compound	space group	case	method	remark	result
cubic Y2O3	-	sulfur-for-oxygen substitution	r²SCAN	-	shortest S–O separation, defect charge +6 1.53 Å; distance of the S atom from the lattice site, charge +6 2.40 Å; shortest S–O separation, defect charge +4 1.63 Å; distance of the S atom from the lattice site, charge +4 2.19 Å; shortest S–O separation, defect charge +2 1.72 Å; distance of the S atom from the lattice site, charge +2 1.25 Å
hexagonal La2O3	P-3m1	S on O's site, on the 1a site with 6 La + 6 O neighbours at a mean 2.94 Å	r²SCAN	this charge state isn't settled	shortest S–O separation, defect charge +2 1.71 Å; distance of the S atom from the lattice site, charge +2 0.05 Å